Computed values

At the r2SCAN ΔSCF on r2SCAN+rVV10 geometries level, a surface Hf atom (bonded to 5 O and F, and to N of the adsorbate; 3.4 Å below the adsorbate-free surface's top heavy atom) beside intact adsorbed SiMe2(NMe2)2 on amorphous HfO2 with 6.7 F per nm² (coverage 0.84 per nm²) (remark: its lab check passed, but had no case like this; one small patch, and a learned potential made the glass; the surface is metastable, as it has a lower form; less sure for a transition metal in a compound) shows a XPS chemical shift of Hf 4f7/2 from the substrate component of 0.45 eV, an initial-state part of BE(Hf 4f7/2) − BE(substrate Hf 4f7/2) of 0.43 eV and a screening component of the substrate-referenced hafnium 4f7/2 binding-energy shift of 0.02 eV.